{"formula": "hydroxylated α-cristobalite SiO2(101) with 4.9 single silanols per nm²", "case": "etch step (*NH)(*O)2SiF + HF(g) + HF(g) → (*O)2SiF2···*NH2 + HF(g) (HF adding across the Si-N back bond, with a second HF as the proton's relay; NH in place of one of the site's O neighbours), A = 1.63 nm² per surface cell", "xc": "ωB97M-V//r2SCAN+rVV10", "remark": "not checked against measurements; a better way to the gas may need less", "desorption energy (E_des) of the gas-phase product [eV]": 0.47}